DFT results

| Compound | Space group | Functional | Lattice parameter a [Å] | Lattice constant c [Å] | D_calc [g cm⁻³] | avg. NN distance r_NN [Å] | Shortest As nearest-neighbour distance [Å] | Longest As bond length in the first coordination shell [Å] |
|---|---|---|---|---|---|---|---|---|
| InAl2P2As | I-4m2 | r2SCAN meta-GGA | 4.012 | 17.07 | 3.695 | 2.425 | 2.456 | 2.456 |